DFT results

With r2SCAN+rVV10, we obtain for the reaction [C2H3O2]* + HfCpCl3 → Cl* + [C2H3O2]Hf(C5H5)Cl2* (HfCpCl3 = trichloro(cyclopentadienyl)hafnium) at a full inhibitor layer of acetic acid (bound by AcOH + OH* → C2H3O2* + H2O; 6.7 per nm²), less one molecule per cell, on amorphous HfO2 with 6.7 OH/nm² (1.19 nm² cell) (remark: an unconfirmed saddle; one patch of a glass that a learned potential made; other bonds change too) a smaller reactive Hf-O separation at the transition state of 2.20 angstrom, a longer of the two Hf-O distances involved in the reaction at the transition state of 2.88 angstrom, a smaller reactive Cl-Hf separation at the transition state of 2.57 angstrom and a longer of the two Cl-Hf distances involved in the reaction at the transition state of 3.09 angstrom.